Simulation summary

formula & space group & theory & electronic contribution to the dielectric constant from r2SCAN \\
\hline
SiSeS & P2$_1$/c, No. 14 & DFT-r2SCAN & 4.85 \\
Na$_2$CaBi$_2$Nb$_4$O$_{15}$ & Cmc2$_1$, No. 36 & DFT-r2SCAN & 5.15 \\
Te2O5 & P21 & DFT-r2SCAN & 4.27 \\
SrAgP & P6$_3$/mmc, No. 194 & DFT-r2SCAN & 11.04 \\